DFT results

Compound	Space group	Method	Result	experimental value
BiPbRh₂	P-6m2, no. 187	DFT-r2SCAN	density 12.42 g/cm^3; cohesive energy of the solid 4.17 eV per atom; DOS at the Fermi level 0.46 per eV per atom	-
MnCr₂B₃	Cmcm, no. 63	DFT-r2SCAN	density 6.36 g/cm^3; energy above the convex hull of competing phases 19 meV per atom; cohesive energy of the solid 5.22 eV per atom; DOS at the Fermi level 0.51 per eV per atom	-
γ-Ag2WO4	Fd-3m	DFT-r2SCAN	density 7.55 g/cm^3; energy above the convex hull of competing phases 16 meV per atom; cohesive energy of the solid 4.98 eV per atom	Ag2WO4 (high-temperature, Pnn2): density 7.88 g/cm³
TiYLiO₄	P4/nmm, no. 129	DFT-r2SCAN	density 4.31 g/cm^3; cohesive energy of the solid 6.43 eV per atom	-
sodium sulphide (Na₂S)	C2/c, no. 15	DFT-r2SCAN	density 1.89 g/cm^3; energy above the convex hull of competing phases 92 meV per atom; cohesive energy of the solid 2.88 eV per atom	Na2S (Fm-3m): density 1.86 g/cm³ (298 K), cohesive energy 204.7 kcal/mol, or 2.959 eV per atom (experimental atomization energy per formula unit)
Ca3Nd2Zn7	Pbcm	DFT-r2SCAN	density 5.13 g/cm^3; DOS at the Fermi level 0.501 per eV per atom	-
ordered K₀.₅Na₀.₅MnO₂	Pm, no. 6	r²SCAN+U	density 3.97 g/cm^3	-
MgTlPS₄	I-4, no. 82	r²SCAN+rVV10	density 3.78 g/cm^3; energy above the convex hull of competing phases 66 meV per atom; cohesive energy of the solid 3.59 eV per atom	-
PdCoCsF₅	Imma, no. 74	r²SCAN+rVV10	density 5.16 g/cm^3; energy above the convex hull of competing phases 14 meV per atom; cohesive energy of the solid 4.04 eV per atom	-
rubidium iodate (RbIO₃)	R3m, no. 160	r²SCAN+rVV10	density 4.80 g/cm^3; energy above the convex hull of competing phases -122 meV per atom; cohesive energy of the solid 3.23 eV per atom	density 4.56 g/cm³
Mn₂GeO₆	Cmmm, no. 65	r²SCAN+U	density 5.54 g/cm^3; energy above the convex hull of competing phases 0 meV per atom	-
aluminum niobate (AlNbO₄)	P-42₁m, no. 113	DFT-r2SCAN	density 4.93 g/cm^3; energy above the convex hull of competing phases 52 meV per atom; cohesive energy of the solid 6.60 eV per atom	-
VTiRb₂Br₆	P-3m1, no. 164	r²SCAN+U+rVV10	density 4.08 g/cm^3	-
CoCs₂O₃	Cmcm, no. 63	DFT-PBE	density 4.47 g/cm^3; energy above the convex hull of competing phases 14 meV per atom; cohesive energy of the solid 3.88 eV per atom	-
FeAgRb₂F₆	Fm-3m, no. 225	r²SCAN+U	density 4.58 g/cm^3; energy above the convex hull of competing phases -15 meV per atom	-
bracewellite (chromium oxyhydroxide)	-	DFT-PBE	density 4.27 g/cm^3; energy above the convex hull of competing phases 17 meV per atom; cohesive energy of the solid 4.77 eV per atom	density 4.47 g/cm³ (bracewellite, single crystal)